At the transition-state theory on r2SCAN+rVV10 level, the reaction [C2H3O2]* + Mo(CO)6 → [C2H3O2]Mo(CO)5* + CO at a full inhibitor layer of acetic acid (bound by AcOH + OH* → C2H3O2* + H2O; 3.4 per nm²) on amorphous SiO2 with 4.1 OH per nm² (1.45 nm² cell, gas at 10 Pa) (remark: not checked against measurements; one patch of a glass that a learned potential made; the slab has a lower form; with estimated vibrations) shows an Arrhenius desorption energy E_des of the gaseous product, T = 250 °C of 0.11 eV, a log10 of the product desorption prefactor in s⁻¹ (250 °C) of 13.5 and a log10 k_des (k_des in s⁻¹) for the gaseous product at 250 °C of 12.5.